First-principles data

formula	space group	case	theory	remark	result
orthorhombic Y₇Pd₂S₂ (yttrium palladium sulfide)	Imm2	(010) slab, thickness t = 7.4 Å	r2SCAN	-	calculated electronic band gap 0.00 eV
orthorhombic TiMoAl₂ intermetallic	Imm2	(010) slab, thickness t = 10.5 Å	HSE06	doubtful: it includes the strain energy of another functional's geometry	surface energy per unit area 2.00 J/m^2
MgHg4S4Te	I-4m2	-	HSE06	-	calculated electronic band gap 0.36 eV
cubic CmAs	Fm-3m	(001) slab, thickness t = 14.5 Å	LDA	-	calculated electronic band gap 0.00 eV
tetragonal Sc₃NbPd₁₂ intermetallic	P4/mmm	neutral Pd-site vacancy (site 3 of 5), 32-atom supercell, elemental reference states	r2SCAN	-	energy of formation 2.03 eV
YTaIr2Sb2	Pmn21	-	HSE06	-	calculated direct gap Eg,dir 1.752 eV; directionally averaged hole effective mass (harmonic mean) 0.454 m0
tetragonal RuIr₂Co intermetallic	I-4m2	-	r2SCAN	-	lattice parameter along the a axis 3.724 angstrom; lattice constant c 7.542 angstrom
tetragonal Co₄PtNi₄ intermetallic	I4/mmm	(110) slab, thickness t = 5.3 Å	PBEsol	-	near-Fermi-level density of states (DOS, window half-width ≈ 0.2 eV) 1.469 states/eV per atom; spin polarization around the Fermi energy -75.63 %; largest local magnetic moment (spin contribution) 1.963 μB
tetragonal Ca₄Mg intermetallic	P-42₁c	(110) slab, thickness t = 5.0 Å	r2SCAN	-	surface energy per unit area 0.48 J/m^2
cubic Nb₆VAl intermetallic	Pm-3	Mo incorporated on the vanadium sublattice, site fraction 1/4	PBEsol	-	ΔE_sub -0.19 eV
hexagonal Ga2S3	P61	Al substituting for Ga (site 2 of 2), 1 in 12	PBEsol	-	ΔE_sub -0.91 eV
Sn4Se3S	Cm	-	mBEEF	-	median photon energy hν for optical transitions 2.392 eV